When an O₂Si-back-bonded Si dangling bond near the SiO2/Si(110) interface (1.4 Å into the amorphous SiO2 from interface 1, total charge 0, reaction: Si-F + H2O → Si-OH + HF) is calculated with HISS + transition-state theory with a kT/h prefactor (remark: one path at one site in one model; a route with other bond changes is lower; not checked against measurements), the log10 of the zero-point-corrected forward rate per second (at 125 °C) is -10.4 and the log10 of the zero-point-corrected forward rate per second (at 400 °C) is -0.6.